## ScIn2Al3N6 in P3m1
MACE-MPA-0 (machine-learned potential) results
shear modulus (Hill average): 61.89 GPa
Young's modulus (Hill average): 164.2 GPa
elastic constant C11: 266.6 GPa
elastic constant C12: 106.5 GPa
elastic constant C13: 91.22 GPa
elastic constant C33: 308.9 GPa

## MnCo$_{3}$ in No. 221
SevenNet-0 (machine-learned potential) results
shear modulus (Hill average): 60.40 GPa
Young's modulus (Hill average): 153.7 GPa
elastic constant C11: 162.9 GPa
elastic constant C12: 87.54 GPa
elastic constant C44: 82.86 GPa
Poisson's ratio (Hill average): 0.273

## ordered CdS$_{0.5}$Se$_{0.5}$ in No. 123
PW91 results
shear modulus (Hill average): 33.73 GPa
Young's modulus (Hill average): 86.82 GPa
elastic constant C11: 110.1 GPa
elastic constant C12: 53.33 GPa
elastic constant C13: 40.12 GPa
elastic constant C33: 123.9 GPa

## maldonite (Au$_{2}$Bi)
PET-OMat-S (machine-learned potential) results
shear modulus (Hill average): 26.88 GPa
Young's modulus (Hill average): 74.22 GPa
elastic constant C11: 134.9 GPa
elastic constant C12: 88.09 GPa
elastic constant C44: 29.46 GPa